Computed values

DFT (PBEsol) run on interstitial oxygen in an amorphous Al2O3 stack between TiN(001) electrodes, within the electrode, d = 2.1 Å from interface 1, 8.6×10¹³ cm^-2 (remark: one site in one model; the defect moves or rebonds away from this site; includes a wider rearrangement of the stack; not checked against measurements) finished: formation energy with EF at the electrode Fermi level, relative to O2 molecules = -0.29 eV
hybrid DFT (HSE06) run on interstitial Cl in a stack of amorphous HfO2 between Ru(0001) electrodes, 1.8 Å from the electrode's outer plane at interface 1, 10.5×10¹³ per cm² (remark: one site in one model; run without spin; not checked against measurements) finished: formation energy with EF at the electrode Fermi level, relative to Cl2 molecules = -1.62 eV
DFT (PBEsol) run on Al on N's site in a stack of amorphous ZrO2 between TiN(001) electrodes with 5.2 more O per nm², 1.8 Å from the electrode's outer plane at interface 1, at a site bonded to 5 Ti, 8.6×10¹³ per cm² (remark: one site in one model; the defect moves or rebonds away from this site; includes another atom's leaving its site; includes a wider rearrangement of the stack; not checked against measurements) finished: formation energy at the electrode's Fermi level (against fcc Al and N2 molecules) = -1.80 eV